Computed values

Formula  Symmetry  Method  Remark  Result
A-site-ordered perovskite CaCu3Mn4O12  -  N12  -  largest local magnetic moment (spin contribution) 2.409 Bohr magnetons
ordered LaIn0.5Ga0.5O3  P21/c, no. 14  DFT (PBEsol)  doubtful  hole conductivity effective mass (directional harmonic mean) 3.132 m₀